WS₂ with Nb impurities at 10^20.7 cm⁻³, grown at 1100 °C under conditions corresponding to 0.8 on a scale from anion-poor (0) to anion-rich (1) by r²SCAN (remark: in holes, at the solubility limit) => log10 of the doping limit per cm³ 20.87